Calculated properties

Compound, Symmetry, System, Method, Remark, Result
LiSbSe2, P21/m, "(010) surface, 17.2 Å film", PBE, doubtful, surface energy 0.0 J/m2
FeB-type YNi, -, -, PBEsol, -, formation energy -0.4 eV/atom
Mo1 O6 W1, "P4mm, No. 99", "N-for-O substitution (N(O)) (next to 1 W), doped with 8.33% nitrogen", PBE, -, computed gap between filled and empty levels 0.000 eV
Ge1 Sb4 Sn1 Te8, "P2/m, No. 10", "2D sheet, 2 layers thick", rev-vdW-DF2, -, cleavage energy 0.3 J/m2
Sn6TeSSe10, -, sheet, r2SCAN, -, hole mass (harmonic mean over directions) 0.414 m_e; energy of mixing from Sn3SSe5 and Sn3TeSe5 as such sheets 0.120 meV/atom
Si1 Ti1 Y1 (100), "P4/nmm, No. 129", thickness t = 4.0 Å, r2SCAN, -, computed band gap 0.0 eV
silicon carbide, "Cm, No. 8", "N-for-C substitution (N(C)) (next to 2 C and 2 Si), 1/15 substitution", LDA, -, substitution energy -1.6 eV
CsCl-type SiCo, "Pm-3m, No. 221", "Ag-for-Co substitution (Ag(Co)), 1/16 substitution", SevenNet-l3i5 (machine-learned potential), -, substitution energy 3.6 eV
B1 C1 Sc1, "P63/mmc, No. 194", -, LDA, -, density of states within about 0.2 eV of the Fermi level 0.124 states/eV per atom
As1 Mn1 W1 (100), "P4/nmm, No. 129", thickness t = 9.4 Å, LDA, doubtful, density of states within about 0.2 eV of the Fermi level 0.990 states/eV per atom
Al1 Cl2 Cr1 O2, "Pmm2, No. 25", "2D sheet, 2 layers thick", r2SCAN, doubtful, electron affinity 4.9 eV
indium monotelluride, "I4/mcm, No. 140", "neutral In monovacancy (V(In)) (4-fold site), 32-atom supercell, In-rich conditions", PBEsol, -, formation energy 1.6 eV